Calculations on monoclinic Lu<sub>2</sub>Be<sub>2</sub>CoAlO<sub>8</sub> (P2<sub>1</sub>/c) with r²SCAN yield a volume of 10.1 Å³ per atom.
Calculations on cubic AcAuSn (F-43m) with r²SCAN yield a density of 9.78 g/cm³, a cohesive energy of 4.28 eV/atom and a states at Fermi level of 0.017 per eV per atom.
Calculations on cubic W<sub>2</sub>ReTc (Fm-3m) with r²SCAN yield a net moment of 0.00 μB per atom.
Calculations on orthorhombic Y<sub>2</sub>TaReB<sub>8</sub> (Pmc2<sub>1</sub>) with r²SCAN yield a density of 8.21 g/cm³, an energy above competing phases of 3 meV/atom and a cohesive energy of 6.82 eV/atom.
With strained cells' levels (r²SCAN, without spin-orbit coupling), we obtain for GeSb2Te (R3m) (temperature: 600, bands: hse06, carriers: electrons, doping: 19) an electrons' deformation potential of 2.9 eV.
Calculations on TlI3 (P-3c1) (gap: HSE06, wavelength: 589, thickness: 500) with r²SCAN with independent particles and HSE06's gap, at long wavelengths yield a long-wave refractive index by independent particles of 2.74 and a long-wave birefringence by independent particles of 0.075.
Calculations on tetragonal perovskite RbTaO3 (P4mm) with r²SCAN yield a density of 7.86 g/cm³, an energy above competing phases of 21 meV/atom and a cohesive energy of 6.28 eV/atom.
With r²SCAN, we obtain for monoclinic Cs<sub>2</sub>AgIn<sub>2</sub>GaTe<sub>6</sub> (C2/c) a shear modulus of 9 GPa and a Young's modulus of 23 GPa.